Simulation summary

Compound  System  Functional  Pt(5d) character of the hole left by vertical ionisation [%]  N(2p) character of the hole left by vertical ionisation [%]  C(2p) character of the hole left by vertical ionisation [%]  H(1s) character of the hole left by vertical ionisation [%]  O(2p) character of the hole left by vertical ionisation [%]  r_rms (ionized orbital, vertical ionization) [Å]
gaseous Pt(CO)3(NMe3)  name: tricarbonyl(trimethylamine)platinum  ωB97M-V//ωB97X-D3(BJ)  42  27  8  7  4  2.0